First-principles data

formula	case	functional	remark	result
amorphous Ga-Zn oxide (Ga:Zn = 2:1)	Zn atom (bonded to 4 O at 1.88 to 2.09 Å), defect-free, quenched sample 8	DFT (r2SCAN)	such values missed their lab check; a learned potential made the glass	electric quadrupole interaction constant C_Q(⁶⁷Zn) 22.6 MHz; quadrupolar asymmetry parameter ηQ 0.79
hydrolytic cleavage of the silicon–oxygen bond of the SiO2 model compound Si(OSiH3)(OH)2-OSiH3 by H3O⁺ in aqueous acid	2 further explicit waters, etchant at 1 mol/L, associative path	LC-ωPBE-D3(BJ)/SMD//B3LYP-D4	this method missed its lab check; the change with temperature is unreliable; probably too high, as the hydronium must stay beside the bond	log10 k (Eyring, per bond, k in s⁻¹, 80 °C, 1 M etchant) -1.3; log10 k (Eyring, per bond, k in s⁻¹, 160 °C, 1 M etchant) -0.3
sapphire (alumina)	La–C complex (LaAl–CAl), charge +1, C1 symmetry, local vibrational mode: the 2nd highest of 3	DFT (r2SCAN)	-	mode kinetic energy fraction on the defect C 0.75; fractional contribution to the mode's kinetic energy from the larger contributor of 2 oxygen atoms 1.30 Å from the defect's carbon 0.11; kinetic energy distribution (KED) fraction for the more weakly contributing of 2 O atoms located 1.30 Å from the defect C 0.10; angle of the mode eigenvector to the crystallographic c axis at the defect's carbon atom 89 deg
α-AlF3(01-12) at its fivefold site	ligand transfer F* + SiCl4 → Cl* + SiFCl3, which hands Cl to a top Al atom (originally bonded to 5 F), 1.92 nm² cell	HSE06-D3(BJ)//r2SCAN+rVV10	r2SCAN+rVV10 missed its lab check on barriers	barrier height measured from the adsorbed state 0.38 eV; ETS − E_separated reactants -0.26 eV; backward barrier from the adsorbed product state 0.20 eV